Ba2OPo (P4/nmm); PET-MAD-S 1.6 (machine-learned potential); min. optical phonon freq. at Γ (imag. as negative): 52.50 1/cm
AgScSe2 (P3m1); DFT-PBEsol; incompressibility: 68 GPa
HfO6Pb2Sn (P4/mmm); MACE-MPA-0 (machine-learned potential); min. optical phonon freq. at Γ (imag. as negative): -110.9 1/cm
GePb4S4Se (R3m); DFT (r2SCAN); electron band mass: 0.19 m_0
FeMnTi2 (P4/mmm), P4/mmm ordered phase, 33% dissimilar pairs; DFT (LDA); magnetic moment per atom: 0.08 μB per atom
Mn2NiPd3 (C2/m), -1.6% uniaxial strain parallel to [010]; DFT (r2SCAN); magnetic moment per atom: 1.63 μB per atom
Zr4TiSe5 (C2/m); DFT (r2SCAN); enthalpy of formation: -1.25 eV per atom
alpha-silver gallium oxide, biaxially strained by +2.25% in the (0001) plane, cell otherwise fixed; DFT (r2SCAN); electron band mass: 0.33 m_0
Hf5AlRh4 (P4/mmm); PET-OMat-S (machine-learned potential); min. optical phonon freq. at Γ (imag. as negative): 39.03 1/cm
Cr3W6Mo2 (C2/m); DFT (r2SCAN); cell volume per atom: 14.8 Å³ per atom
Cd5Hg2Te7 (R3m), ε_biax = -1.5% in the (0001) plane; DFT-PBEsol; cell volume per atom: 33.7 Å³ per atom
MnNa2S4Sn (I-4), keeping the Na2MnSnSe4 lattice; DD-PBE0; calculated energy gap: 2.79 eV; vs measured: unstrained NaSn0.5Mn0.5S2 (alloy, trigonal, R-3m): band gap 0.7 eV